{"compound": "YRu3AlSn", "space_group": "P6/mmm", "method": "optPBE-vdW", "electronic density of states near the Fermi level (within about 0.4 eV) [states/eV per atom]": 1.149, "ΔE relative to the P-6m2 configuration [meV atom⁻¹]": -1.905}
{"compound": "VMo2TaS8", "space_group": "P3m1", "method": "r²SCAN", "electronic density of states near the Fermi level (within about 0.4 eV) [states/eV per atom]": 0.198, "DOS spin polarization near EF [%]": -29.22, "largest single-site spin moment (m_max) [μ_B]": 1.039}
{"compound": "CrPd4Au3", "space_group": "I4/mmm", "system": "no spin", "method": "WC", "electronic density of states near the Fermi level (within about 0.4 eV) [states/eV per atom]": 1.158}
{"compound": "Sc8ZrN6", "space_group": "R-3", "system": "at 3 GPa", "method": "HSE", "electronic density of states near the Fermi level (within about 0.4 eV) [states/eV per atom]": 0.262}
{"compound": "Zr4HfWN6", "space_group": "C2/m", "method": "GGA-PBEsol", "electronic density of states near the Fermi level (within about 0.4 eV) [states/eV per atom]": 0.327, "Voigt–Reuss–Hill shear modulus [GPa]": 73.90, "modulus of elasticity (Hill average) [GPa]": 193.7, "Poisson's ratio (Hill)": 0.310, "polycrystalline longitudinal elastic wave velocity vl [km/s]": 5.598, "polycrystalline transverse sound velocity [km/s]": 2.935}
{"compound": "Ta3Mn7FeAl", "space_group": "P3m1", "method": "SOGGA", "electronic density of states near the Fermi level (within about 0.4 eV) [states/eV per atom]": 1.193, "DOS spin polarization near EF [%]": -0.01, "largest single-site spin moment (m_max) [μ_B]": 0.630}
{"compound": "Ni5Al", "space_group": "Pmmn", "method": "WC", "electronic density of states near the Fermi level (within about 0.4 eV) [states/eV per atom]": 1.411, "DOS spin polarization near EF [%]": -15.93, "largest single-site spin moment (m_max) [μ_B]": 0.185}
{"compound": "TaPt2Al2Ge", "space_group": "I4/mmm", "method": "HISS+SOC", "electronic density of states near the Fermi level (within about 0.4 eV) [states/eV per atom]": 0.297}